Calculations on an O atom (neighbours Ga at 1.81 Å (which has 4 O), Zn at 1.92 Å (4 O), In at 2.17 Å (4 O); 3.32 Å from the defect) at an O vacancy (charge 0; the missing O was bonded to 2 In and 1 Ga; nearest metals In at 1.5 Å, Ga at 1.7 Å, In at 2.5 Å, Zn at 3.2 Å and In at 3.5 Å) in low-density a-InGaZnO₄ (ρ = 5.53 g/cm³) (1 eV smearing, energy calibration from the experimental ZnO peak position) with r2SCAN with half a core hole (remark: not checked against measurements; a learned potential made the glass) yield an absolute height of the 1st of 5 peaks in the oxygen K-edge absorption spectrum of 1.11 Mb, an O K-edge XAS peak cross-section (peak 2 of 5) of 1.00 Mb, an O K-edge NEXAFS cross section at the 3rd of 5 maxima of 0.71 Mb, an oxygen K-edge X-ray absorption cross section at peak 4 of 5 of 0.64 Mb and an oxygen K-edge X-ray absorption cross section at peak 5 of 5 of 0.64 Mb.